Simulation summary

Compound	Space group	Case	Functional	Remark	Isotropic ⁷³Ge hyperfine coupling a [MHz]	Axial ⁷³Ge hyperfine coupling b (A∥ = a + 2b) [MHz]
zinc-blende SiGe	F-43m	interstitial H, an ordered alloy, charge 0, spin 1/2, about C3v symmetry, nucleus: Ge with 4 Si at 2.41 to 2.75 Å, with the most spin	r2SCAN on HSE06 geometries	this charge is never the stable one; probably depends on the cell's size; sensitive to the k-mesh; the isotropic part lacks core polarization	-40.5	-7.61
diamond-cubic Ge	Fd3̄m, no. 227	vacancy-O pair (V_Ge–Oᵢ), at the measured lattice, charge -1, spin 1/2, about Cs symmetry, nucleus: Ge with 4 Ge at 2.45 to 2.48 Å, 6.5 Å from the atom with the most spin	DD-PBE0 on HSE06 geometries	probably depends on the cell's size; sensitive to the k-mesh; the isotropic part lacks core polarization	-13.0	-0.48